monoclinic BaNaO$_3$Tl (#15), (131) facet | r²SCAN | surface energy 0.60 J/m2
orthorhombic Fe$_{13}$Mn$_3$ (#38), (111) facet | r²SCAN | surface energy 2.25 J/m2
Sc2Sn2O7 (Pmmn), (021) surface | r2SCAN+rVV10 | surface energy 1.04 J/m2
triclinic Cr$_7$Nd$_8$O$_{24}$Rh (#2), (021) facet | r2SCAN+U | surface energy 1.61 J/m2
orthorhombic InNi$_2$Tm$_2$ (#65), (111) facet, NSP calculation | r²SCAN | surface energy 1.30 J/m2
tetragonal Al$_2$GeS (#122), (001) facet | r²SCAN | surface energy 0.98 J/m2
monoclinic LaMg$_3$Rh (#11), (10$\bar{1}$) facet | r²SCAN | surface energy 0.80 J/m2
Mg8Pt4B (Fd-3m), (100) surface | r²SCAN | surface energy 1.33 J/m2
orthorhombic Ga$_3$IrSr (#63), (100) facet | r²SCAN | surface energy 0.87 J/m2
orthorhombic Ag$_4$Al$_4$Sc$_3$ (#71), (107) facet | LDA | surface energy 1.35 J/m2
monoclinic NNi$_2$Zr$_6$ (#12), (101) facet, NSP calculation | GGA-PBEsol | surface energy 2.06 J/m2
1T-SiTe$_2$, (10$\bar{1}$1) facet | vdW-DF3-opt2 | surface energy 0.34 J/m2
Cd3ZnS4 (P-43m), (211) surface | r2SCAN+rVV10 | surface energy 0.80 J/m2
monoclinic SiC$_6$P$_2$H$_{18}$Cl$_4$ (#14), (010) facet | r2SCAN+rVV10 | surface energy 0.14 J/m2
monoclinic CrCuP$_2$Te$_6$ (#5), (001) facet | r2SCAN+rVV10 | surface energy 0.13 J/m2
tetragonal CaLa$_2$Se$_4$ (#122), (100) facet | r2SCAN+rVV10 | surface energy 0.76 J/m2
triclinic Ba$_8$Bi$_8$In$_8$O$_{48}$Sr$_7$Zr (#1), (01$\bar{2}$) facet | r²SCAN | surface energy 1.06 J/m2
monoclinic Ba$_4$C$_4$F$_2$MgN$_8$ (#14), (111) facet | r²SCAN | surface energy 0.64 J/m2
tetragonal BPrPt$_3$ (#99), (111) facet | r²SCAN | surface energy 1.31 J/m2
ZrNb2Tc (Immm), (105) surface | r²SCAN | surface energy 2.50 J/m2
orthorhombic PuSi (#62), (101) facet | r²SCAN | surface energy 1.30 J/m2
orthorhombic Ga$_9$Pt$_2$Y$_3$ (#71), (123) facet | r²SCAN | surface energy 1.17 J/m2
orthorhombic C$_2$GaV$_5$ (#71), (121) facet | r²SCAN | surface energy 2.66 J/m2
tetragonal CaGeN (#129), (210) facet | r²SCAN | surface energy 0.72 J/m2